{"compound": "uncoated AlN(10-10) substrate", "system": "ordered monolayer of the phosphonic acid C12H24F3O3P (R-PO(OH)2 → RPO3H* + H*, R = 12,12,12-trifluorododecyl, H* on a surface anion), molecular coverage 4.32 nm⁻², 2 per periodic cell", "method": "rev-vdW-DF2", "remark": "this kind of calculation missed its lab check; such changes were mostly too negative; protons moved, so the layer isn't quite the equation's product; the molecules pull a cation off the surface, and may etch it", "coating-induced vacuum level shift without band bending [eV]": 0.58}
{"compound": "uncoated RuAl(110) substrate", "system": "ordered monolayer of the carboxylic acid C8H8O2 (R-COOH → RCOO* + ½ H2, R = benzyl), molecular coverage 3.99 nm⁻², 2 per periodic cell", "method": "rev-vdW-DF2", "remark": "this kind of calculation missed its lab check; r2SCAN+rVV10's magnetism here may be an artefact; such changes were mostly too negative", "Φ_coated − Φ_uncoated [eV]": -1.17}
{"compound": "Ag(111) (clean surface)", "system": "ordered monolayer of the thiol C11H24OS (R-SH → RS* + ½ H2, R = 11-hydroxyundecyl), molecular coverage 3.97 nm⁻², 2 per periodic cell", "method": "r²SCAN+rVV10 on rev-vdW-DF2 geometries", "remark": "this kind of calculation missed its lab check; without the metal adatoms that real thiolates bind; such changes were mostly too negative", "Φ_coated − Φ_uncoated [eV]": -0.30}
{"compound": "bare Cu(110)", "system": "ordered monolayer of the phosphonic acid C10H6F17O3P (R-PO(OH)2 → RPO3H* + ½ H2, R = 1H,1H,2H,2H-perfluorodecyl), 3.72 molecules per nm², 2 per cell", "method": "rev-vdW-DF2", "remark": "this kind of calculation missed its lab check; such changes were mostly too negative; a thicker slab binds a little more weakly", "Φ_coated − Φ_uncoated [eV]": 0.95}
{"compound": "bare (-111) surface of the monoclinic polymorph of ZrO2", "system": "ordered monolayer of the thiol C11H24OS (R-SH → RS* + H*, R = 11-hydroxyundecyl, H* on a surface anion), molecular coverage 4.51 nm⁻², 2 per periodic cell", "method": "optB88-vdW on rev-vdW-DF2 geometries", "remark": "this kind of calculation missed its lab check; such changes were mostly too negative; protons moved, so the layer isn't quite the equation's product", "coating-induced vacuum level shift without band bending [eV]": 0.07}
{"compound": "Rh(111) (clean surface)", "system": "ordered monolayer of the phosphonic acid C11H26NO3P (R-PO(OH)2 → RPO3H* + ½ H2, R = 11-aminoundecyl), molecular coverage 3.22 nm⁻², 1 per periodic cell", "method": "optB88-vdW on rev-vdW-DF2 geometries", "remark": "this kind of calculation missed its lab check; such changes were mostly too negative; noisy by about 0.05 eV", "Φ_coated − Φ_uncoated [eV]": -1.94}
{"compound": "bare Au(111)", "system": "ordered monolayer of the amine C18H39N (R-NH2 → RNH2*, R = octadecyl), 4.58 molecules per nm², 1 per cell", "method": "BEEF-vdW on rev-vdW-DF2 geometries", "remark": "this kind of calculation missed its lab check; such changes were mostly too negative; without the herringbone reconstruction", "Φ_coated − Φ_uncoated [eV]": -2.54}
{"compound": "bare Re(0001)", "system": "ordered monolayer of the thiol C6H6S (R-SH → RS* + ½ H2, R = phenyl), 3.81 molecules per nm², 2 per cell", "method": "r²SCAN+rVV10 on rev-vdW-DF2 geometries", "remark": "this kind of calculation missed its lab check; such changes were mostly too negative; a ring has leant over, and binds through its carbons", "Φ_coated − Φ_uncoated [eV]": -1.73}